CsSmO₂ (P6₃/mmc) / r2SCAN / Fröhlich α (electrons) 2.38 / electron polaron binding energy 132 meV / polaron effective mass m*_p (electron) 0.85 m_0 / hole Fröhlich parameter α_h 4.45 / E_bind of the hole polaron 258 meV / mean LO phonon frequency ω_LO 54 meV
AgScZrSe4 (Imma) / r2SCAN+rVV10 and r2SCAN / Fröhlich α (electrons) 0.741 / electron polaron binding energy 20 meV / polaron effective mass m*_p (electron) 0.31 m_0 / hole Fröhlich parameter α_h 0.873 / E_bind of the hole polaron 24 meV / polaron-renormalized hole effective mass 0.41 m_0
Sr₂GeSe₂S₂ (Ama2) / r2SCAN+rVV10 and r2SCAN / Fröhlich α (electrons) 1.78 / electron polaron binding energy 44 meV / polaron effective mass m*_p (electron) 0.72 m_0 / mean LO phonon frequency ω_LO 24 meV
MgS (R3m) / r2SCAN / Fröhlich α (electrons) 0.904 / electron polaron binding energy 49 meV / polaron effective mass m*_p (electron) 0.33 m_0 / hole Fröhlich parameter α_h 2.14 / E_bind of the hole polaron 118 meV / polaron-renormalized hole effective mass 2.6 m_0
SrS₃ (Aea2) / r2SCAN+rVV10 and r2SCAN / Fröhlich α (electrons) 3.07 / electron polaron binding energy 53 meV / polaron effective mass m*_p (electron) 1.7 m_0 / hole Fröhlich parameter α_h 2.60 / E_bind of the hole polaron 46 meV / polaron-renormalized hole effective mass 1.2 m_0
BaTeS₃ (Pna2₁) / r2SCAN+rVV10 and r2SCAN / Fröhlich α (electrons) 1.16 / electron polaron binding energy 31 meV / polaron effective mass m*_p (electron) 0.56 m_0 / hole Fröhlich parameter α_h 1.13 / E_bind of the hole polaron 30 meV / polaron-renormalized hole effective mass 0.51 m_0
ZrSiO₄ (I4₁/amd) / r2SCAN / Fröhlich α (electrons) 4.79 / electron polaron binding energy 421 meV / polaron effective mass m*_p (electron) 17 m_0 / hole Fröhlich parameter α_h 3.93 / E_bind of the hole polaron 342 meV / mean LO phonon frequency ω_LO 82 meV
BaCa3Te4 (P63/mmc) / r2SCAN+rVV10 and r2SCAN / Fröhlich α (electrons) 1.36 / electron polaron binding energy 34 meV / polaron effective mass m*_p (electron) 0.62 m_0 / hole Fröhlich parameter α_h 1.29 / E_bind of the hole polaron 33 meV / polaron-renormalized hole effective mass 0.52 m_0
HfOS (P213) / r2SCAN / Fröhlich α (electrons) 1.42 / electron polaron binding energy 82 meV / polaron effective mass m*_p (electron) 1.3 m_0 / hole Fröhlich parameter α_h 1.37 / E_bind of the hole polaron 79 meV / polaron-renormalized hole effective mass 1.6 m_0
marcasite-type RuP₂ / r2SCAN / Fröhlich α (electrons) 0.327 / electron polaron binding energy 16 meV / polaron effective mass m*_p (electron) 0.75 m_0 / mean LO phonon frequency ω_LO 48 meV
alpha-PbO2-type SnO₂ / r2SCAN / Fröhlich α (electrons) 0.980 / electron polaron binding energy 71 meV / polaron effective mass m*_p (electron) 0.25 m_0 / mean LO phonon frequency ω_LO 71 meV
K₆CdTe₄ (P6₃mc) / r2SCAN+rVV10 and r2SCAN / Fröhlich α (electrons) 1.72 / electron polaron binding energy 31 meV / polaron effective mass m*_p (electron) 0.42 m_0 / hole Fröhlich parameter α_h 3.22 / E_bind of the hole polaron 60 meV / mean LO phonon frequency ω_LO 18 meV